Computed values

intermetallic Nb5Pt (space group Cmmm) by HSE06 → density of states within about 0.2 eV of the Fermi energy 0.617 states/eV per atom
barium lanthanum oxide (BaLa2O2) (space group I4/mmm) by BLYP (remark: doubtful: it relaxed to a cell whose proportions differ from the given one's by over 8%) → density of states within about 0.2 eV of the Fermi energy 1.134 states/eV per atom, Hill-averaged shear modulus GH 12.52 GPa, VRH-averaged elastic modulus E 32.13 GPa, elastic tensor component C11 64.04 GPa, elastic tensor component C12 7.57 GPa, elastic tensor component C13 16.12 GPa
Ga3B2NSb4 (space group R3m) by optB86b-vdW → density of states within about 0.2 eV of the Fermi energy 0.182 states/eV per atom
NiZnAl (space group P42/mmc), on the lattice of NiZnGa by LDA → density of states within about 0.2 eV of the Fermi energy 0.359 states/eV per atom, max. atomic spin moment ms 0.000 μB